formula & symmetry & system & theory & remark & result & expt. \\
\hline
B3Si & Imma & Fe substituting for Si (site 1 of 2), 1 in 8 & HSE06 & - & substitution energy 2.3 eV & - \\
TiRuRhIn & F-43m & (110) surface, 6.6 Å film & PBEsol & - & surface energy 2.1 J/m2 & - \\
IrCo4Al5 & P4/mmm & (110) surface, 4.1 Å film & HSE06 & - & density of states within about 0.2 eV of the Fermi level 0.475 states/eV per atom & - \\
Ta4ZrC5 & I4/mmm & - & PBEsol & - & elastic constant C33 727.3 GPa; elastic constant C44 182.6 GPa; Poisson's ratio (Hill average) 0.218; longitudinal speed of sound in a polycrystal 6.918 km/s; transverse speed of sound in a polycrystal 4.155 km/s; elastic Debye temperature 610.7 K & Ta4ZrC5 (Fm-3m): Poisson's ratio 0.212 (298 K, about 89% dense) \\
ScAgZn4 & P63mc & - & LDA & doubtful: it includes the strain energy of another functional's geometry & energy of mixing from ScZn2 and AgZn2 in the P63/mmc structure -19.78 meV/atom & - \\
In2Ni6N & Fm-3m & - & HSE06 & - & density of states within about 0.4 eV of the Fermi level 0.309 states/eV per atom & - \\
RuHf2 & P4/mmm & (110) facet, 9.1 Å thin film & HSEsol & doubtful: it includes the strain energy of another functional's geometry & surface energy 2.2 J/m2 & - \\
minium (trilead tetraoxide) & - & As atom occupying an O lattice site (site 2 of 2), 1/16 substitution & LDA & - & net spin moment of the cell 0.995 μB; largest spin moment on one atom 0.263 μB & - \\
InMgPt4La4 & P4/m & - & LDA & - & formation energy -1.0 eV/atom & - \\
MgSnO2 & Ama2 & (100) surface, 14.5 Å film & HISS & - & computed smallest direct gap 3.395 eV & - \\
CaBaC2O6 & P21/m & (010) facet, 7.8 Å thin film & BEEF-vdW & doubtful: it includes the strain energy of another functional's geometry & surface energy 0.7 J/m2 & - \\
VCo3Ni3 & P63/m & (10-10) surface, 11.4 Å film & r2SCAN+rVV10 & doubtful: it includes the strain energy of another functional's geometry & surface energy 3.2 J/m2 & - \\
RhLaSi & P213 & (001) facet, 9.5 Å thin film & r2SCAN & - & density of states within about 0.2 eV of the Fermi level 0.706 states/eV per atom & - \\
Cd2HgS2Te & Imm2 & (100) surface, 12.9 Å film & optB86b-vdW & - & electron affinity 4.6 eV & - \\
Mg2NiCu3 & R-3m & neutral Ni-on-Cu antisite, 24-atom cell, from the pure elements & HSE06 & doubtful: it includes the strain energy of another functional's geometry & formation energy 0.1 eV & - \\
HfGeTe & - & (100) film, about 10 Å thick, with Si for the outermost Ge & HSEsol+SOC & - & density of states within about 0.2 eV of the Fermi level 0.245 states/eV per atom & - \\
Zr5Ge3 & P63/mcm & - & TM & - & density of states within about 0.4 eV of the Fermi level 0.530 states/eV per atom & - \\
Zr2Hf3N5 & I4/mmm & O atom occupying a N lattice site (next to 1 Hf and 5 Zr), 1/25 substitution & r2SCAN+D3(BJ) & - & density of states within about 0.4 eV of the Fermi level 0.314 states/eV per atom & - \\
GaTi2 & Cmcm & (001) facet, 9.1 Å thin film & r2SCAN+SOC & doubtful: it includes the strain energy of another functional's geometry & surface energy 2.0 J/m2 & - \\
Pt2Ta & Pnma & (001) facet, 4.3 Å thin film & r2SCAN & - & work function 4.2 eV & - \\
Ni5Ru2Ge2Si2 & P3m1 & - & HSE06 & - & density of states within about 0.4 eV of the Fermi level 0.294 states/eV per atom & - \\
Al3GaIn4P8 & Pm & - & r2SCAN+rVV10 & - & computed widest gap near the Fermi level 1.472 eV; computed gap between filled and empty levels 1.472 eV & - \\
AuRbC2 & P4/mmm & (110) facet, 6.3 Å thin film & r2SCAN & - & computed band gap 2.5 eV & - \\
Al5Ag4Ni & Pm & - & r2SCAN+rVV10 & - & density of states within about 0.4 eV of the Fermi level 0.260 states/eV per atom & - \\